Simulation summary

Ta4Nb2Mo3W3 (R-3m, rhombohedral), 1 + 1 superlattice
functional: r2SCAN
mass per unit volume: 13.85 g/cm³
average nearest-neighbour interatomic distance: 2.782 Å
cell parameter a: 5.270 Å
c-axis length: 26.16 Å
mean separation ⟨d⟩ between molybdenum and its 6 closest neighbors: 2.634 Å
mean separation ⟨d⟩ between tungsten and its 6 closest neighbors: 2.652 Å